[r2SCAN+rVV10] short-circuited Cr/BaTiO3/Cr heterostructure (tetragonal P4mm film, all layers (001)-oriented), 17 cation planes thick, ending in BaO, bcc Cr strained to fit the film, started as one domain, polarity named as it started, planes counted from the interface that the polarization points away from (remark: not checked against measurements; the film split into two opposed domains, so its polarization and field are only means): average Bader charge of the cations in cation plane 13 = 1.56 e, average Bader charge of the cations in cation plane 14 = 2.24 e, average Bader charge of the cations in cation plane 15 = 1.56 e, average Bader charge of the cations in cation plane 16 = 2.19 e, average Bader charge of the cations in cation plane 17 = 1.44 e